We ran DFT (r2SCAN) on Ba8Ru7O24 (R-3m) and found that its formation energy from the elements is -2.1 eV atom⁻¹.

We ran DFT (r2SCAN) on YIn$_3$Se$_6$ (R3) and found that its formation energy from the elements is -1.0 eV atom⁻¹.

We ran r²SCAN+U+rVV10 on the (100) face of VO$_2$(OH) (P-1) and found that its specific surface energy is 0.3 J m⁻².

When the ordered Hf$_{0.5}$Ti$_{0.5}$O$_2$ (21-1) surface (P2$_1$/c) is calculated with DFT (r2SCAN), the NH$_3$ adsorption energy at a metal or metalloid cation site is -1.28 eV.

When the Cu$_7$Ga$_8$Se$_{16}$ (100) surface (P-4) is calculated with DFT (r2SCAN) (remark: on the first side of (100), O next to Ga, H to Se), the kinetic barrier to dissociation of surface-bound H$_2$O with the r2SCAN meta-GGA is 0.77 eV, the E$_{TS}$ for H$_2$O dissociation in r2SCAN is -0.12 eV and the r2SCAN energy of H$_2$O fragments coadsorbed on neighboring sites is -0.18 eV.

When Fe2Cr3O12 (R-3) is calculated with r²SCAN+U+rVV10, the mass per unit volume is 3.09 g/cm³ and the E$_{hull}$ (compound itself excluded from the hull) is 21 meV atom⁻¹.

We ran r²SCAN+rVV10 on Al$_7$Cr$_3$Te$_{14}$ (P-3) (remark: the magnetic order is undecided) and found that its largest atomic magnetic moment is 3.42 Bohr magnetons, its net magnetization is 0.16 T, its abs((N_↑ − N_↓)/(N_↑ + N_↓)) at E$_F$ is 100 % and its min(E$_{non}$-FM) − E$_{FM}$ is 1 meV per magnetic atom.

When the ThPt$_3$ (0001) surface (P6$_3$/mmc) is calculated with RPBE, the ΔE_O (RPBE) is 0.56 eV, the RPBE-calculated adsorption energy E$_{ads}$ for CO is -1.07 eV and the E$_{ads}$(O) − E$_{ads}$(CO) (RPBE) is 1.62 eV.